1. aqueous-phase transformation of octahedral [Sb(OH)$_5$(H$_2$O)] into trigonal bipyramidal [Sb(OH)$_5$] (both singlets), balancing H2O in the liquid state: r2SCAN-D4/SMD//B3LYP-D4 with no outer waters (remark: not checked against measurements) standard ΔG at 25 °C 16.6 kJ mol⁻¹
2. Zr(NEt2)4 adsorbed on bare Cu(111), intact molecule, surface coverage 0.67 nm^-2: r2SCAN+rVV10 energy cost of deforming the surface to its adsorbed geometry 0.01 eV, adsorbate preparation energy 0.36 eV, adsorbate-slab interaction energy, excluding deformation energies -2.09 eV, nonlocal dispersion contribution to the adsorption energy -1.26 eV
3. P at an W site in a-W$_2$N, site-averaged: RPBE on r2SCAN geometries (remark: not checked against measurements; a learned potential made the glass) substitution energy with bulk P and bulk W as reference states -0.43 eV
4. monoclinic (P21/c) Hf0.5Zr0.5O2, clamped to the polar phase's (011) plane at -1% biaxial strain, in its own lowest orientation, one quasi-random Hf16Zr16O64 cell: r2SCAN+rVV10 volumetric mass density 7.766 g cm⁻³, effective polar phonon wavenumber 310 cm⁻¹
5. bcc Mo(100) with one adsorbed S atom per cell, 159 Å² surface cell: PBEsol + Boltzmann transport (remark: the same calculation in r2SCAN missed its lab check; the bare face reconstructs in this cell) 1 − p, with p the Fuchs specularity parameter (0 for specular reflection) 0.708, one surface's contribution to (ρ − ρ$_0$)d in a thick film 8.68 μΩ cm nm, diffuse electron scattering cross section per defect 13.7 Å², added resistivity × thickness versus the clean surface, scaled to one defect per nm² 1.68 μΩ cm nm
6. amorphous GaZnO_x (Ga/Zn = 1/2), O atom (bonded to 2 Ga and 2 Zn; 3.55 Å from the defect) at an O vacancy (charge +2; the missing O was bonded to 1 Ga and 3 Zn; nearest metals Ga at 2.1 Å, Zn at 2.2 Å, Zn at 2.4 Å, Zn at 3.1 Å and Zn at 3.1 Å): DFT-r2SCAN (remark: not checked against measurements; a learned potential made the glass; without the cell's charged background, about 0.2 eV higher per unit of positive charge; with the core hole its sign may differ) initial-state O 1s core-level binding energy shift relative to the O average in the defect-free film 0.82 eV, O 1s BE shift (initial state only, same atom, defective minus pristine) 0.17 eV
7. InGaZnO$_4$ in the amorphous state, In atom (with a share of the trapped electrons; neighbours O at 2.15, 2.20, 2.35 and 2.37 Å; nearest metal Zn at 2.88 Å; 1.84 Å from the defect) at an O vacancy (charge 0; the missing O was bonded to 2 In and 1 Zn; nearest metals Zn at 1.7 Å, In at 1.8 Å, In at 2.2 Å, Zn at 2.7 Å and Zn at 3.1 Å): HSE06 on r2SCAN geometries (remark: such values missed their lab check, which had only other elements; a learned potential made the glass) ¹¹⁵In C_Q 302 MHz, electric field gradient asymmetry parameter 0.68
8. bare Ru(0001), reaction Br* + H* → HBr (ligand's removal by adsorbed hydrogen; following HBr → Br* + H*), 1.01 nm² cell: transition-state theory on r2SCAN+rVV10 (remark: not checked against measurements; the products lie above the transition state) log10[k(100 °C)/s⁻¹] -18.4, log10[k(200 °C)/s⁻¹] -11.4, log10[k(300 °C)/s⁻¹] -6.9, log10[k(400 °C)/s⁻¹] -3.7